Calculated properties

H interstitial close to the Si(001)/Al2O3 interface, 1.5 Å into the amorphous Al2O3 from interface 2, the lower (001) face of Si against Al2O3, bonded to 1 O at charge +1, bonded to 1 Si at charge -1 by HSE06 (remark: one site in one model; its depth differs with its charge; this method missed its lab check) -> (+1/-1) charge transition level above the Si VBM 0.92 eV, EC − Et (+1/-1, Si) 0.21 eV, defect level (+1/-1) above EV of a-Al2O3 4.22 eV, (+1/-1) charge transition level below the CBM of amorphous Al2O3 1.21 eV
a Si dangling bond (backed by three O) near the interface of SiO2 on Si(111) (model 2), 1.2 Å into the amorphous SiO2 from interface 1 by HSE06 (remark: one site in one model; one charge is only metastable; a nearby site is lower; a lower state of another sort isn't counted; this method missed its lab check) -> (0/-1) charge transition level above the Si VBM 1.57 eV, EC − Et (0/-1, Si) -0.44 eV, defect level (0/-1) above EV of a-SiO2 5.34 eV, (0/-1) charge transition level below the CBM of amorphous SiO2 2.13 eV
H interstitial close to the Si(001)/Si3N4 interface, 7.2 Å into the Si from interface 1, bonded to 2 Si at charge +1, bonded to 1 Si at charge -1 by r²SCAN (remark: one site in one model; the same calculation in HSE06 missed its lab check) -> (+1/-1) charge transition level above the Si VBM 0.56 eV
near-interface N vacancy in Si4O5N2/Si(001), 0.1 Å into the amorphous Si4O5N2 from interface 2, at a site bonded to 3 Si by TASK (remark: one site in one model; a metastable level in HSE06; the defect moves or rebonds away from this site; the same calculation in HSE06 missed its lab check) -> (+1/0) charge transition level above the Si VBM 0.89 eV